At the the RPA on the spins' coupling (on r2SCAN+U's orbitals) level, CrBa3O5 [I4/mcm, No. 140] (remark: too small to rank the orders) shows a lead of parallel spins by the RPA of -1 meV per magnetic atom.
According to diffusion Monte Carlo on cohesion (with LDA's fixed nodes, against r2SCAN), Cs2KCO3F [C2, No. 5] has a correction by diffusion Monte Carlo to the cohesive energy of 0.02 eV per atom.
According to r2SCAN+U+rVV10, CaV3O8 [C2/m] has a formation energy of -2.60 eV/atom.
According to r²SCAN, a (112)-oriented SnHg2Th surface [I4/mmm, No. 139] has a surface energy of 0.65 J/m2.
At the r2SCAN+rVV10 level, a (2-1-11)-oriented Bi2SrO6 surface [P-31m, No. 162] shows a surface energy of 0.97 J/m2.
At the AMSET (on r2SCAN's bands) level, In2TeS2 [Cc, No. 9] (light: lamp, lifetime: 1, gap: HSE06, bands: semilocal) shows a mobility of electrons in the cell of 121.3 cm²/(V s) and a mobility of holes in the cell of 8.3 cm²/(V s).
According to r²SCAN, Bi6SbO12 [R-3, No. 148] has a formation energy of -1.28 eV/atom.
According to r2SCAN+rVV10, Y2LiCsS4 [Cmcm, No. 63] has a formation energy of -2.14 eV/atom.
According to r²SCAN, a (11-20)-oriented Pd2YB surface [P6222, No. 180] has a surface energy of 1.65 J/m2.
According to r²SCAN, Sc2Ba2O5 [Pbam, No. 55] has a density of 5.24 g/cm³, an energy above competing phases of 18 meV/atom and a cohesive energy of 6.35 eV/atom.
According to the RPA on formation and cohesion (on r2SCAN's orbitals), VCuRb2S4 [Fddd, No. 70] has a formation energy by the RPA of -1.149 eV per atom.
At the DD-r2SCANH with spin-orbit coupling level, Al2Te2Se [Imm2, No. 44] shows an excess of the least direct gap over the band gap by DD-r2SCANH of 0.08 eV.
At the derived from r2SCAN and from the RPA on formation and cohesion (on r2SCAN's orbitals) level, LiY6S8 [Fm-3m] shows an excess of the RPA's formation energy over the functional's of 0.029 eV per atom.
According to r²SCAN, Rb2HgSnSe4 [I-42m] has a magnetic moment of 0.00 μB/atom.
At the r²SCAN level, AuAsO4 [C2/c, No. 15] shows a shear modulus of 16 GPa and a Young's modulus of 40 GPa.
According to r2SCAN+U, Fe4Mn5O12 [P-1, No. 2] has a magnetic moment of 0.14 μB/atom.